We ran r²SCAN+rVV10 on Zn$_3$PBr$_2$Cl [No. 6] and found that its n(Zn 3d) per atom summed over filled states is 10, its Zn 3d-band center vs. VBM (occupied states) is -6.67 eV, its n(P 3p) per atom summed over filled states is 4.7, its P 3p-band center vs. VBM (occupied states) is -2.01 eV, its n(Br 4p) per atom summed over filled states is 5.6 and its Br 4p-band center vs. VBM (occupied states) is -3.45 eV. We ran r²SCAN+rVV10 on SnSeCl [No. 2] and found that its n(Sn 5s) per atom summed over filled states is 1.6, its Sn 5s-band center vs. VBM (occupied states) is -6.20 eV, its n(Sn 5p) per atom summed over filled states is 1.7, its n(Se 4p) per atom summed over filled states is 4.4, its Se 4p-band center vs. VBM (occupied states) is -2.33 eV and its n(Cl 3p) per atom summed over filled states is 5.4.